Q: What does r2SCAN meta-GGA give for magnesium scandium nitride (Mg3ScN3) (P-31m, No. 162)?
A: The D_calc is 3.10 g cm⁻³, the energy relative to competing phases is 302 meV per atom and the cohesive energy is 4.34 eV/atom.

Q: What does r2SCAN meta-GGA give for the (2 1 1) surface plane of Co-Ni-Ga compound Co2NiGa4 (I4/mmm, No. 139)?
A: The surface energy per unit area is 1.45 J/m^2.

Task: estimate the r2SCAN meta-GGA result for the (0 0 1) surface plane of magnesium aluminum hydride (MgAlH5) (P2_1/c, No. 14).
Answer: surface energy per unit area 0.44 J/m^2

Q: What does r2SCAN meta-GGA give for the (01-12) surface plane of aluminum titanium oxide (Al4TiO8) (R-3m, No. 166) (remark: perhaps lowered by a distortion)?
A: The surface energy per unit area is 0.81 J/m^2.

Task: estimate the r2SCAN meta-GGA result for barium magnesium molybdenum oxide (BaMgMoO5) (P-1, No. 2).
Answer: D_calc 4.29 g cm⁻³, energy relative to competing phases 168 meV per atom and cohesive energy 5.59 eV/atom

Q: What does r²SCAN+U+rVV10 give for TiCO3 (Cmmm, No. 65)?
A: The computed bandgap energy is 0.00 eV.

Q: What does r2SCAN meta-GGA give for Mo3Ni3P2S (P-62m)?
A: The total magnetic moment per atom is 0.00 Bohr magnetons per atom.

Task: estimate the r2SCAN meta-GGA result for oldhamite (CaS).
Answer: total magnetic moment per atom 0.00 Bohr magnetons per atom

Q: What does r²SCAN+rVV10 give for a (11-20)-oriented AgMoAsS surface (P3m1, No. 156)?
A: The surface energy per unit area is 1.59 J/m^2.

Task: estimate the r2SCAN meta-GGA result for ruthenium carbide (Ru4C) (Cmmm, No. 65).
Answer: total magnetic moment per atom 0.00 Bohr magnetons per atom

Q: What does r²SCAN+rVV10 give for YSbSe4 (Pc, No. 7)?
A: The atomic volume is 26.2 Å³ per atom.

Q: What does r²SCAN+rVV10 give for a (1 0 -2)-oriented ordered Hg0.2Zn0.8Se surface (P2_1, No. 4)?
A: The surface energy per unit area is 0.45 J/m^2.